1. ordered Ga₀.₂Al₀.₈N (No. 44): AM05 (remark: doubtful) average electron effective mass 0.37 m_0
2. Ba₂AuP (No. 225): r2SCAN+D3(BJ) average electron effective mass 0.17 m_0
3. InGaPoSe₂ (No. 9): DFT (r2SCAN) average electron effective mass 0.18 m_0
4. CdHe₂HfF₆ (No. 225): EV93 average electron effective mass 0.80 m_0